When Pmc21 ScAlN2(110) [wurtzite (10-10)] on R-3m KErS2(10-14) is calculated with r²SCAN+rVV10 with HSE06 band edges (remark: 4f levels left out), the valence offset (film less substrate) is 0.03 eV and the conduction offset (film less substrate) is 1.05 eV. We ran r²SCAN+rVV10 on BeO (11−20) with a CuZn (110) overlayer and found that its spacing is 2.82 Å. When VN (001) with an Al (001) overlayer is calculated with r²SCAN+rVV10, the spacing is 2.23 Å. We ran r²SCAN+rVV10 with HSE06 band edges on Mo0.75W0.25S2 on WTeSe and found that its electron barrier from the lower sheet into the upper is -0.181 eV.